Simulation summary

With GGA-PBEsol, we obtain for a (110)-oriented cubic TaPtAl surface in F$\bar{4}$3m (6.4 Å film) an E$_{vac}$ − E$_{F}$ of 4.4 eV.
Calculations on the (110) surface of LiZrRhPb in F-43m (9.2 Å film) with r2SCAN+SOC yield an ionization potential (IP) of 3.1 eV.
With MACE-MPA-0+D3(BJ) (machine-learned potential), we obtain for a Zn$_\text{Ga}^{×}$ center (next to 2 N) in orthorhombic Zn$_{3}$Ga$_{2}$Si$_{3}$N$_{8}$ in Cmm2 (32-atom cell, from the pure elements) a formation energy E$_{f}$ of 1.3 eV.
With MACE-MPA-0 (machine-learned potential), we obtain for a B$_\text{i}^{×}$ center in orthorhombic ScPtZn in Cmcm (36-atom cell, from the pure elements) a formation energy E$_{f}$ of 1.3 eV.
Calculations on a neutral Ti vacancy in Hf2Ti3Rh in R-3m (24-atom cell, from the pure elements) with PET-OMAD-S (machine-learned potential) yield a formation energy E$_{f}$ of 1.7 eV.
Calculations on the (100) surface of Ta4Rh5 in I4/mmm (8.4 Å film) with GGA-PBEsol yield a surface energy per unit area of 3.0 J/m^2.
With GGA-PBEsol, we obtain for a Ta$_\text{Np}$ center in fluorite neptunium dioxide (1 in 8) a total spin moment per cell of 22 Bohr magnetons and a largest local spin magnetic moment μ$_{spin}$ of 2.829 Bohr magnetons.
Calculations on orthorhombic CsTl$_{2}$NbTe$_{2}$Se$_{2}$ in Fmm2 with HSE yield a mixing enthalpy with respect to I$\bar{4}$2m CsTl$_{2}$NbTe$_{4}$ and I$\bar{4}$2m CsTl$_{2}$NbSe$_{4}$ of -13.55 meV atom⁻¹.
With BEEF-vdW, we obtain for a Zn$_\text{Tl}$ center in rhombohedral BaTl$_{2}$S$_{2}$ in R$\bar{3}$m (1 in 14) (remark: doubtful: it includes the strain energy of another functional's geometry) a ΔE$_{sub}$ of 1.1 eV.
With GAM, we obtain for a neutral Ru vacancy in RuNiGe4 in Fmmm (24-atom cell, from the pure elements) (remark: doubtful: it includes the strain energy of another functional's geometry) a formation energy E$_{f}$ of 2.1 eV.
Calculations on a Co$_\text{Mn}^{×}$ center in a sheet of Mn$_{2}$CoO$_{6}$ (27-atom cell) with HSE (remark: not the ground state) yield a height difference Δz between the highest and lowest atoms of 1.875 Å, a mean outward relaxation of the nearest neighbours around the defect of -0.021 Å and a maximum displacement of a host atom from its unrelaxed position of 0.027 Å.
With HSE, we obtain for a (001)-oriented orthorhombic YScPd surface in Pnma (12.5 Å film) an E$_{vac}$ − E$_{F}$ of 2.8 eV.
Calculations on Rh substituting for Fe in InFeF3 in Pm-3m (1 in 7) with BEEF-vdW (remark: doubtful) yield a near-Fermi-level density of states (DOS, window half-width ≈ 0.4 eV) of 0.321 states/eV per atom, a spin polarisation near the Fermi level of -96.14 %, a total spin moment per cell of 22.99 Bohr magnetons and a largest local spin magnetic moment μ$_{spin}$ of 3.767 Bohr magnetons.
Calculations on rhombohedral TeSe$_{2}$ in R$\bar{3}$m with HISS yield a calculated band gap of 0.7 eV.
With r2SCAN+SOC, we obtain for the (100) surface of BaPdP in I41md (8.7 Å film) a surface energy per unit area of 0.8 J/m^2.
With GGA-PBEsol, we obtain for a (100)-oriented tetragonal Pd$_{5}$Ag$_{4}$ surface in I4/mmm (12.6 Å film) an E$_{vac}$ − E$_{F}$ of 4.7 eV.